Compound	Space group	Case	Method	Remark	Isotropic ²⁷Al hyperfine coupling a [MHz]	Axial ²⁷Al hyperfine coupling b (A∥ = a + 2b) [MHz]
AlN	-	Os_Al center, charge 0, spin 1/2, about Cs symmetry, nucleus: Al with 4 N at 1.86 to 1.89 Å, 3.12 Å from the atom with the most spin, mean of 2 alike	PBEsol on HSE06 geometries	the isotropic part lacks core polarization	-4.45	1.00
θ-Al2O3	C2/m	Hf on Al's site next to interstitial H, charge +1, spin 1/2, on the Al site with 6 O at a mean 1.93 Å, about Cs symmetry, nucleus: Al with 6 O at 1.82 to 2.02 Å, 4.09 Å from the atom with the most spin, mean of 2 alike	PBEsol on HSE06 geometries	this charge is never the stable one; the isotropic part lacks core polarization	54.1	1.87